At the DFT-HSE06 level, monoclinic TiZr3O8 (space group Pm, no. 6) (remark: doubtful: the cell and its end members may not have kept one structure) shows an enthalpy of mixing ΔH_mix from the Pnma end members TiO2 and ZrO2 of 28.28 meV atom⁻¹.